First-principles data

r2SCAN gives VFeSb (space group F-43m) a B0 of 66 GPa.

PBEsol gives Mn3RuN (space group P-4m2, tetragonal) a B0 of 202 GPa.